First-principles data

| formula | system | theory | remark | minimum single-hop migration barrier of H among metal sites, q = -1 [eV] |
|---|---|---|---|---|
| H at an interstitial site in amorphous In-Ga-Zn oxide (In:Ga:Zn = 5:1:6 at. ratio) | site-averaged value | r²SCAN | a learned potential made the glass; not checked against measurements; in r2SCAN it would probably ionise first at some sites | 0.78 |